DFT results

NiPd2Zn3 in P4/mmm by SG4 -> density of states within about 0.4 eV of the Fermi energy 0.293 states/eV per atom
3R-AgInO2, Sc substituting for Ag (Sc_Ag), 1 in 7 by BLYP (remark: doubtful: it includes the strain energy of another functional's geometry) -> substitution energy -2.75 eV
Cr3AgO8 in P-1, vanadium substituting for Cr (6-fold site), 1 in 9 by r2SCAN+rVV10 -> net spin magnetic moment per cell 8 Bohr magnetons, max. atomic spin moment ms 2.401 Bohr magnetons
La4Zn3Ga in R-3m by DFT (PBEsol) -> K0 54 GPa
TaNi7 in P-6m2, Cu substituting for Ni (Cu_Ni) (site 1 of 3), 1 in 21 by OFR2 -> density of states within about 0.4 eV of the Fermi energy 1.303 states/eV per atom
Ir2Ni5Ga(110) in Fmmm, 4.2 Å film by SevenNet-l3i5 (machine-learned potential) -> surface energy σ 1.91 J/m^2
TaAsTe(001) in Immm, 6.4 Å film by DFT (PBEsol) -> surface energy σ 1.22 J/m^2
SrSi2-type BaSi2 by SCAN -> theoretical maximum bandgap in the neighbourhood of the Fermi energy 0.214 eV, theoretical E_LUMO − E_HOMO 0.214 eV; vs measured: BaSi2 (phase not stated): band gap = 1.3 eV (indirect, approximate)
Hg4SeSTe2 in C2 by HSE06 hybrid DFT (remark: doubtful: it includes the strain energy of another functional's geometry) -> Hg2SeTe–Hg2STe mixing energy (I-42d endmembers as reference) 0.434 meV per atom
ordered Hf0.8Ti0.2N(110) in I4/m, 10.0 Å film by r2SCAN+D3(BJ) -> vacuum work function 2.72 eV
AgRh3Pt5 in Fmm2 by MS-B86bl -> density of states within about 0.4 eV of the Fermi energy 1.540 states/eV per atom
Ti5P3 in P63/mcm, neutral P interstitial (P_i), 32-atom cell by DFT (PBEsol) -> density of states within about 0.4 eV of the Fermi energy 0.704 states/eV per atom
B2NP in P-4m2, neutral B-on-P antisite defect (B_P), 64-atom cell, from the pure elements by r2SCAN+D4 -> defect formation enthalpy ΔHf 1.16 eV
TiCoPtGa in I-4m2, (100) surface, 3.9 Å film by DFT-LDA -> density of states within about 0.2 eV of the Fermi energy 0.491 states/eV per atom
In2Al(010) in Fddd, 9.7 Å film by N12 -> theoretical energy gap 0.00 eV
CsRb3Pd2H4 in Amm2 by SCAN (remark: doubtful: it includes the strain energy of another functional's geometry) -> Cs2PdH2–Rb2PdH2 mixing energy (I4/mmm endmembers as reference) 5.511 meV per atom